First-principles data

CdZn3S3Se (Cm) | evGW0@r2SCAN | theoretical electronic band gap 2.98 eV
Mg3ZnSeTe3 (P3m1) | PBEsol | theoretical electronic band gap 1.47 eV
Bi3SbSeTe5 (R3m), +3% biaxial strain in the (0001) plane | mBEEF | theoretical electronic band gap 0.34 eV
BeZn2Se2Te (P3m1), +2.25% biaxial strain in the (10-10) plane, other dimensions held | HSE06 | theoretical electronic band gap 1.40 eV
Th3P4-type Hf3N4, +1.2% uniaxial strain along [111] | HSE06 | theoretical electronic band gap 1.95 eV; vs experiment: unstrained Hf3N4 (cubic Th3P4 type, I-43d): band gap = 1.8 eV (nearly direct; spectroscopy combined with theory, soft X-ray spectroscopy)
InSbF6 (C2/m), +3% uniaxial strain along [100], other dimensions held | B3LYP | theoretical electronic band gap 4.50 eV
cubic BaTiO3 (Pm-3m), -2.4% biaxial strain in the (001) plane, other dimensions held | r2SCAN+SOC | theoretical electronic band gap 2.24 eV; vs experiment: unstrained BaTiO3 (Pm-3m): band gap = 3.41 eV (thermal gap from high-temperature equilibrium conductivity (above 600 C), conductivity minimum vs PO2)
VAu (P4/mmm), -3% uniaxial strain along [001] | AM05 | theoretical electronic band gap 0.00 eV